* scandium aluminum indium nitride (Sc4AlInN6) (space group Cmmm, #65): PBE+rVV10L (remark: doubtful) electron effective mass 0.26 electron masses
* NbSi2C3 (space group P3m1), P substituting for C (next to 1 Nb and 3 Si), 1 in 12: RPBE density of states within about 0.4 eV of the Fermi level 0.317 states/eV per atom
* Ru-Ni compound RuNi, (101) surface slab, approximately 8 Å thick, {111} in cubic notation, with copper replacing the outermost nickel: DFT-PBE work function 5.0 eV
* HfGeO4 (space group Cmmm, #65): DFT-PBE lattice constant a 6.549 Å, lattice constant b 6.692 Å, lattice constant c 3.070 Å
* ordered Nb0.5Ta0.5TiSi2 (space group Pmmm, #47): DFT-PBEsol density of states within about 0.4 eV of the Fermi level 0.513 states/eV per atom
* MgAl (space group R-3m), (10-10) surface, 3.5 Å film: DFT (LDA) (remark: doubtful) density of states within about 0.2 eV of the Fermi level 0.544 states/eV per atom
* (110)-oriented ordered Ba0.1Sr0.1Ca0.8 surface (space group P4/m, #83), 12.4 Å thick: DFT-r2SCAN calculated band gap 0.0 eV
* calcium cobalt arsenide (CaCo2As2), (101) surface slab, ca. 7 Å thick, in the ordered crystal's own setting, outermost As sites occupied by Si: DFT-PBEsol density of states within about 0.2 eV of the Fermi level 0.758 states/eV per atom